Sn₄Si₄C₅Ge₃ in P1, neutral V_Si (site 1 of 4), calculated in a cell of 32 atoms by r2SCAN => electronic DOS in a window of about ±0.4 eV centered on the Fermi energy 0.142 states/eV per atom
Ti2Rh in I4/mmm, Mg substituting for Rh, 1 in 9 by HSE06 => electronic DOS in a window of about ±0.4 eV centered on the Fermi energy 0.417 states/eV per atom
Mg₆Pd₅Sn in C2/m by LDA => electronic DOS in a window of about ±0.4 eV centered on the Fermi energy 0.348 states/eV per atom
CoPt₆Ni₅ in P4/mmm, neutral V_Co, calculated in a cell of 48 atoms by r2SCAN => electronic DOS in a window of about ±0.4 eV centered on the Fermi energy 0.970 states/eV per atom, DOS spin polarization near EF -58.28 %, max. atomic spin moment ms 2.221 Bohr magnetons
La₉ScSn₂ in P4/mmm by mBEEF => electronic DOS in a window of about ±0.4 eV centered on the Fermi energy 1.308 states/eV per atom
ScCu₅ in F-43m, neutral V_Sc, calculated in a cell of 48 atoms by vdW-DF3-opt1 => electronic DOS in a window of about ±0.4 eV centered on the Fermi energy 0.530 states/eV per atom
Sc₄FeBi in C2/c by HSE06 => electronic DOS in a window of about ±0.4 eV centered on the Fermi energy 0.597 states/eV per atom
ScZrRh₂ in Fm-3m by MS-B86bl => electronic DOS in a window of about ±0.4 eV centered on the Fermi energy 0.739 states/eV per atom
GaBAl₆N₄As₄ in P1 by PBEsol => electronic DOS in a window of about ±0.4 eV centered on the Fermi energy 0.052 states/eV per atom, alloy formation enthalpy from the Cm parent compounds GaAl₃N₂As₂ and BAl₃N₂As₂ -1.879 meV atom⁻¹
Mg₃Y₃PtCu₂ in P-62m by rSCAN => electronic DOS in a window of about ±0.4 eV centered on the Fermi energy 0.859 states/eV per atom
TaMnTe₂, neutral Te_Mn in a sheet, calculated in a cell of 32 atoms by PBEsol => electronic DOS in a window of about ±0.4 eV centered on the Fermi energy 0.646 states/eV per atom, DOS spin polarization near EF 7.06 %, cell spin magnetic moment 3.16 Bohr magnetons, max. atomic spin moment ms 0.930 Bohr magnetons
ScAu₂Zn in Fm-3m, Ta_Sc, site fraction 1/8 by SG4 => electronic DOS in a window of about ±0.4 eV centered on the Fermi energy 0.457 states/eV per atom
Ba₃ScHf₂O₉ in P-3m1, neutral Nᵢ, calculated in a cell of 30 atoms by PBEsol (remark: doubtful: the average over energy may be far from the value at the Fermi level itself, and can even change the other way) => electronic DOS in a window of about ±0.4 eV centered on the Fermi energy 0.090 states/eV per atom
Ag₂PO₄ in Fddd by HSE06 => electronic DOS in a window of about ±0.4 eV centered on the Fermi energy 0.262 states/eV per atom
In₃GeO₆ in Cmc2₁ by HSE06 => electronic DOS in a window of about ±0.4 eV centered on the Fermi energy 0.093 states/eV per atom
Co₃NiSe₄S₄ in C2/m by r²SCAN+rVV10 => electronic DOS in a window of about ±0.4 eV centered on the Fermi energy 0.528 states/eV per atom, alloy formation enthalpy from the C2/m parent compounds Co₃NiSe₈ and Co₃NiS₈ 0.334 meV atom⁻¹
In₃Au₃PdSn₂ in P3m1 by r²SCAN+SOC => electronic DOS in a window of about ±0.4 eV centered on the Fermi energy 0.336 states/eV per atom
ordered Sn₀.₀₆₂₅Ge₀.₉₃₇₅ in P-42m, In_Ge (site 1 of 6), doped with 6.67% indium by HSE06 => electronic DOS in a window of about ±0.4 eV centered on the Fermi energy 0.116 states/eV per atom
TaS₂ in R-3m, Br_S (site 2 of 2), site fraction 1/16 by SCAN+rVV10 => electronic DOS in a window of about ±0.4 eV centered on the Fermi energy 0.457 states/eV per atom
Ga₄AlBN₄Bi₂ in Cm by PBEsol => electronic DOS in a window of about ±0.4 eV centered on the Fermi energy 0.227 states/eV per atom, maximum zone-centre vibrational frequency of the computational cell 1534 cm-1
marcasite-type RuN₂, Br_N, site fraction 1/16 by HSE12s (remark: doubtful: the cell isn't fully relaxed) => electronic DOS in a window of about ±0.4 eV centered on the Fermi energy 0.116 states/eV per atom
CoAuCuSn3 in P-3m1 by r²SCAN-L => electronic DOS in a window of about ±0.4 eV centered on the Fermi energy 0.514 states/eV per atom
Ti₅Ni₅Ge₆ in Pm, neutral Ti_Ni (site 4 of 4), calculated in a cell of 32 atoms by PBEsol => electronic DOS in a window of about ±0.4 eV centered on the Fermi energy 0.737 states/eV per atom
Au₅InSn₆ in P-3m1 by PBEsol => electronic DOS in a window of about ±0.4 eV centered on the Fermi energy 0.413 states/eV per atom
In₃Se₄ in R-3m by r²SCAN+D3(BJ) => electronic DOS in a window of about ±0.4 eV centered on the Fermi energy 0.172 states/eV per atom
Sc₂AgAl₂ in P4/mbm by HSE03 => electronic DOS in a window of about ±0.4 eV centered on the Fermi energy 0.581 states/eV per atom
ScSe₅ in Cmcm, Bi_Se (3-fold site), site fraction 1/30 by HSE12s (remark: doubtful) => electronic DOS in a window of about ±0.4 eV centered on the Fermi energy 0.105 states/eV per atom
LaZn4 in Cmcm, neutral La vacancy, 30-atom cell by r2SCAN => electronic DOS in a window of about ±0.4 eV centered on the Fermi energy 0.567 states/eV per atom
W₂N₃ in Cm, Mo_W (site 1 of 3), site fraction 1/12 by r²SCAN+rVV10 (remark: doubtful: the average over energy may be far from the value at the Fermi level itself, and can even change the other way) => electronic DOS in a window of about ±0.4 eV centered on the Fermi energy 0.080 states/eV per atom
CrIr₃ in Pm-3m, Nb_Ir, doped with 4.17% niobium by PBEsol => electronic DOS in a window of about ±0.4 eV centered on the Fermi energy 0.801 states/eV per atom, DOS spin polarization near EF 30.85 %, cell spin magnetic moment 9.326 Bohr magnetons, max. atomic spin moment ms 1.619 Bohr magnetons
Ca₂Rh₃As in R-3m by revTPSS => electronic DOS in a window of about ±0.4 eV centered on the Fermi energy 0.555 states/eV per atom
Nb₆PtAl in Pm-3, Ga_Al, site fraction 1/4 by LDA => electronic DOS in a window of about ±0.4 eV centered on the Fermi energy 1.185 states/eV per atom